DFT results

* tetragonal YCrNi₆ in P4/mmm: DFT-LDA net magnetic moment 0.17 μB per atom
* cubic HfRuNi₄ in F-43m: r2SCAN meta-GGA net magnetic moment 0.40 μB per atom
* hexagonal Y₂Co₆Al₃B in P-6m2, -1% uniaxial strain along [0001]: HSE06 hybrid DFT (remark: doubtful) net magnetic moment 0.71 μB per atom
* tetragonal TiMnFe₂Ir₂Al₂ in P-4m2, P-4m2 order with 100% unlike pairs: rMS-RPBEl net magnetic moment 0.38 μB per atom
* Zr2VNiGe2 in P-4m2: DFT-LDA net magnetic moment 0.08 μB per atom
* tetragonal Ti₂FeNi₉ in P4/mmm: optPBE-vdW net magnetic moment 0.39 μB per atom
* RbCrF3 in C2/m: r2SCAN meta-GGA net magnetic moment 0.80 μB per atom
* orthorhombic MnNi₅Ga₆ in Immm, -1% biaxial strain in the (001) plane: r2SCAN meta-GGA (remark: not the ground state; doubtful: it relaxed to a cell whose proportions differ from the given one's by over 8%) net magnetic moment 0.30 μB per atom
* orthorhombic Pd₃Ni₃Cd₂ in Pmmm: r2SCAN meta-GGA net magnetic moment 0.31 μB per atom
* cubic Ta₃TiMn₈In₄ in Pm-3m: rMS-RPBEl (remark: doubtful) net magnetic moment 1.13 μB per atom
* rhombohedral CsReCl₆ in R-3m, at 3 GPa: PBEsol+SOC net magnetic moment 0.23 μB per atom
* Magnéli phase V₈O₁₅, +0.75% uniaxial strain along [010]: r2SCAN meta-GGA net magnetic moment 0.43 μB per atom
* CeRuSbO in P4/nmm, on the lattice of CeRuAsO: MS1 net magnetic moment 0.19 μB per atom
* rhombohedral Co₂PtNi₃ in R-3m: DFT (PBEsol) net magnetic moment 0.94 μB per atom
* tetragonal Fe₅Co₄Pt in P4/mmm, +3.6% uniaxial strain along [001], other dimensions held: DFT-LDA net magnetic moment 2.08 μB per atom
* cubic CdCo₃V₄O₁₂ in Im-3: HSE06 hybrid DFT (remark: doubtful: the run may have ended in a false, metastable or unconverged electronic or spin state) net magnetic moment 0.35 μB per atom
* monoclinic Cr₂Cu₂SbS₆ in C2/m, spins parallel: DFT (PBEsol) net magnetic moment 0.45 μB per atom
* orthorhombic MnFeCo₂Ni in Fmm2, +2.4% biaxial strain in the (001) plane, other dimensions held: vdW-DF2 net magnetic moment 1.42 μB per atom
* cubic CeAgCd₂ in Pm-3m: r2SCAN meta-GGA net magnetic moment 0.41 μB per atom
* Rb2PuO2Cl4 in C2/m, +1.6% biaxial strain in the (001) plane: DFT (PBEsol) net magnetic moment 0.22 μB per atom
* BiNiO3 in R3m: r2SCAN meta-GGA net magnetic moment 0.20 μB per atom
* tetragonal Co₄AuSn₅ in P4/mmm, on the lattice of Co4AuGa5: MS-PBEl net magnetic moment 0.14 μB per atom
* rhombohedral VSeS in R-3m: rev-vdW-DF2 net magnetic moment 0.08 μB per atom
* RbCuInF6 in P-31c: HSE06 hybrid DFT net magnetic moment 0.11 μB per atom